Calculated properties

r2SCAN gives Ti₄CoGe (P4/mcc, tetragonal) an unscreened Drude plasma energy of 2.08 eV, a minimum unscreened ħω_p over polarizations of 1.97 eV, a position of the lowest plasmon resonance of 17.41 eV, a solar absorptance αs (opaque) of 44 %, a VLT (10 nm film) of 23 % and an energy width ΔE of the hyperbolic window of 0.00 eV.
r2SCAN predicts that La₂PdAl (R3m, rhombohedral) has a L* (CIELAB colour) of 80, an a* of 5, a CIELAB yellow-blue coordinate b* of 0.00 and a colour coordinate C* (CIELAB) of 5.
r2SCAN predicts that the 237Np Mössbauer spectrum of CaScNpO6 (P-31c) has a Np Mössbauer shift δ (w.r.t. NpAl₂) of -82 mm/s, a quadrupolar coupling constant at the Np nucleus of 65.37 mm/s, a zz component of the Np electric-field-gradient tensor in its principal axis system of 33.4 ×10²¹ V/m² and an asymmetry parameter of the electric field gradient at Np of 0.00.
r2SCAN gives Mo₃CrRh₆ (P2₁/m, monoclinic) an average net Bader charge per Mo atom of 0.79 e, an average net Bader charge per Cr atom of 0.81 e and an average net Bader charge per Rh atom of -0.53 e.
r2SCAN+rVV10 predicts that Sr₆BiSe₄ (Cmcm, orthorhombic) has an average net Bader charge per Sr atom of 1.42 e, an average net Bader charge per Bi atom of -2.04 e and an average net Bader charge per Se atom of -1.53 e.
r2SCAN predicts that MgIn₄Ga₄ (I4/mmm, tetragonal) has a volume-normalized absorption cross section of a small nanosphere in water (400–700 nm) of 3.0 μm²/μm³ and a volume-normalized absorption cross section of a small nanosphere in water (700–1350 nm) of 0.87 μm²/μm³.
r2SCAN+rVV10 gives CuInSnSe₄ (Imma, orthorhombic) an average net Bader charge per Cu atom of 0.48 e, an average net Bader charge per In atom of 1.24 e, an average net Bader charge per Sn atom of 1.35 e and an average net Bader charge per Se atom of -0.77 e.
r2SCAN predicts that FeSn₄ (P4/mmm, tetragonal) has an average Bader volume of Fe of 14.3 Å^3 and an average Bader volume of Sn of 26.6 Å^3.
r2SCAN predicts that V₂NiGe (P4/mmm, tetragonal) has a density of states at the Fermi level of 0.47 per eV per atom.
r2SCAN predicts that Au₂GeBi (R3m, rhombohedral) has a formation energy per atom of 0.13 eV/atom.
r2SCAN+rVV10 gives Na2MgZrTe4 (P2/m) an E_hull of 12 meV atom⁻¹, an E_coh per atom of 3.60 eV/atom, a crystal density of 4.88 g/cm3 and a formation energy E_f calculated with spin–orbit coupling (SOC) of -1.084 eV/atom.
r2SCAN+rVV10 shifted to the HSE06 gap predicts that Rb₂TlInSe₄ (I4̄, tetragonal) has a long-wavelength limit of the optical refractive index n∞ of 2.40, a high-frequency relative permittivity of 5.74, a real refractive index (589 nm) of 2.73, an optical birefringence (λ → ∞) of 0.228, a birefringence Δn at 589 nm of 0.275 and a direct-transition absorption onset at α = 1 × 10⁴ cm⁻¹ of 1.73 eV.
r2SCAN predicts that Ca₂BN₂H (Pnma, orthorhombic) has a me* of 1.30 mₑ.
r2SCAN+rVV10 gives Rb2NaZnBi2 (Ibam) a Zn 3d projected DOS at the Fermi level (states/eV per Zn atom) of 0.031, a Bi 6s projected DOS at the Fermi level (states/eV per Bi atom) of 0.006 and a Bi 6p projected DOS at the Fermi level (states/eV per Bi atom) of 1.55.
r2SCAN gives Rh₂PdPt (P4mm, tetragonal) a density of states at the Fermi level of 1.50 per eV per atom.
r2SCAN predicts that Ag₃Sc₃TiSe₈ (R3̄m, rhombohedral) has a centre of gravity of the occupied Se 4p states with respect to the top of the valence band of -2.81 eV.
r2SCAN+U shifted to the HSE06 gap gives TiVO4 (Pmn21) a long-wavelength limit of the optical refractive index n∞ of 2.30, a high-frequency relative permittivity of 5.28, a real refractive index (589 nm) of 2.42, an optical birefringence (λ → ∞) of 0.153, a birefringence Δn at 589 nm of 0.185 and a direct-transition absorption onset at α = 1 × 10⁴ cm⁻¹ of 2.82 eV.
r2SCAN gives Ni₃AuC (Pm3̄m, cubic) a minimum Ni–C interatomic distance of 1.91 Å and a minimum Ni–Au interatomic distance of 2.69 Å.
r2SCAN gives rock salt ThGe a Th 6d projected DOS at the Fermi level (states/eV per Th atom) of 0.085, a Th 5f projected DOS at the Fermi level (states/eV per Th atom) of 0.14, a Ge 4s projected DOS at the Fermi level (states/eV per Ge atom) of 0.001 and a Ge 4p projected DOS at the Fermi level (states/eV per Ge atom) of 0.23.
r2SCAN gives Ca₂Pt₃ZnSi₄ (P4̄m2, tetragonal) a shear modulus μ of 43.9 GPa, a tensile modulus of 118 GPa, a Poisson's ratio (μ) of 0.34, a crystal density of 8.04 g/cm3, a bulk modulus under hydrostatic loading of 125 GPa and a universal anisotropy index A^U of 0.45.
r2SCAN+SOC gives La₈MgHf₄O₂₀ (Pm, monoclinic) a magnitude of the valence-band spin splitting of 9 meV, a spin-splitting parameter α of the valence band of 0.14 eV Å, a spin splitting ΔCB of 31 meV and a conduction-band spin-splitting coefficient α of 0.30 eV Å.
r2SCAN predicts that LiLa₂OsO₆ (P2₁/c, monoclinic) has an elastic constant C44 of 74.9 GPa, an elastic constant C55 of 66.4 GPa, an elastic constant C66 of 59.3 GPa, an elastic constant C15 of 5.6 GPa, an elastic constant C25 of -2.1 GPa and an elastic constant C35 of -3.3 GPa.
r2SCAN+U shifted to the HSE06 gap predicts that TiNbO₄ (I4₁md, tetragonal) has a long-wavelength limit of the optical refractive index n∞ of 2.45, a high-frequency relative permittivity of 5.99, a real refractive index (589 nm) of 3.05, an optical birefringence (λ → ∞) of 0.293, a birefringence Δn at 589 nm of 1.281 and a direct-transition absorption onset at α = 1 × 10⁴ cm⁻¹ of 1.73 eV.
r2SCAN+rVV10 predicts that Ag₃Te₂ (P4̄2₁m, tetragonal) has a V/N of 25.5 Å³ per atom.
r2SCAN predicts that Zr₂Mn₄P₃ (P6̄2m, hexagonal) (remark: metallic, and in good metals electrons carry most of the heat) has a K/μ of 1.54, a longitudinal sound velocity of 6.54 km s⁻¹, a transverse elastic wave velocity vt of 3.86 km s⁻¹, an average sound velocity of 4.28 km s⁻¹, a θ_Debye of 530 K and a minimum phonon thermal conductivity of 1.4 W/(m·K).
r2SCAN+rVV10 gives Sr₂ZnBi₅ (I4mm, tetragonal) an occupation n_3d per Zn atom of 10, an occupied Zn 3d band centre relative to EF of -7.45 eV, an occupation n_6s per Bi atom of 1.9, an occupied Bi 6s band centre relative to EF of -10.88 eV, an occupation n_6p per Bi atom of 3.6 and an occupied Bi 6p band centre relative to EF of -2.50 eV.
r2SCAN+rVV10 predicts that C₄H₁₂N₆O₃ (P1̄, triclinic) has an elastic constant C44 of 9.8 GPa, an elastic constant C55 of 8.1 GPa, an elastic constant C66 of 6.6 GPa, an elastic constant C14 of 0.6 GPa, an elastic constant C15 of 2.0 GPa and an elastic constant C16 of -1.7 GPa.
r2SCAN predicts that TaMoC (P3m1, trigonal) has a volume-normalized absorption cross section of a small nanosphere in water (400–700 nm) of 11 μm²/μm³ and a volume-normalized absorption cross section of a small nanosphere in water (700–1350 nm) of 3.8 μm²/μm³.
r2SCAN+U predicts that MnAsO₄ (Cc, monoclinic) has an electron effective mass at 3° from the a axis of 0.75 mₑ, an electron effective mass in a direction tilted 3 degrees from the perpendicular to the ab plane of 15 mₑ and a me*[010] of 16 mₑ.
r2SCAN gives Y₂UPuO₈ (Pmmm, orthorhombic) a me* of 3.50 mₑ.
r2SCAN+rVV10 predicts that Rb₃La₃US₈ (R3̄m, rhombohedral) has an average Bader volume of Rb of 28.8 Å^3, an average Bader volume of La of 21.7 Å^3, an average Bader volume of U of 19.9 Å^3 and an average Bader volume of S of 35.4 Å^3.
r2SCAN+rVV10 predicts that CrCl2F4 (C2/m) has an average net Bader charge per Cr atom of 2.18 e, an average net Bader charge per Cl atom of 0.20 e and an average net Bader charge per F atom of -0.64 e.